crystal, space group, system, functional, remark, result
ordered inverse spinel dizinc stannate, P4₁22, "silver interstitial defect, under the most favourable growth conditions for the dopant, Δμ_Ag = 0 eV relative to the elemental phase", r2SCAN with HSE06 band edges, a lower state may be missing; an unsure finite-size correction; the guest may have taken a host atom's site; not checked against measurements, formation energy at the VBM for charge state +4 -1.35 eV; formation energy at the VBM for charge state +3 -1.10 eV
monoclinic Al₇InN₈, Cm, "gold interstitial defect, chemically ordered alloy, μ_Au − μ_Au(element) = -0.94 eV", r2SCAN with HSE06 band edges, a lower state may be missing; an unsure finite-size correction; not checked against measurements, formation energy at the VBM for charge state +4 5.38 eV; formation energy at the VBM for charge state +3 5.44 eV; formation energy at the VBM for charge state +2 5.76 eV
trigonal lithium metaniobate, -, "palladium interstitial defect, under the most favourable growth conditions for the dopant, Δμ_Pd = 0 eV relative to the elemental phase", r2SCAN with HSE06 band edges, a lower state may be missing; the guest may have taken a host atom's site; not checked against measurements, formation energy at the VBM for charge state +3 -5.73 eV; formation energy at the VBM for charge state +2 -3.16 eV; formation energy at the VBM for charge state 0 3.65 eV; formation energy ΔEf with the Fermi level at the center of the bandgap 1.82 eV
cubic S₃SeZn₄, P4̄3m, "oxygen interstitial defect, alloy with ordered site occupancies, growth conditions best suited to forming the defect, μ_O − μ_O(elemental) = -1.85 eV", r2SCAN with HSE06 band edges, a lower state may be missing; not checked against measurements, formation energy at the VBM for charge state +2 1.68 eV; formation energy at the VBM for charge state +1 1.58 eV; formation energy at the VBM for charge state 0 1.97 eV; formation energy at the VBM for charge state -2 5.54 eV; formation energy ΔEf with the Fermi level at the center of the bandgap 1.97 eV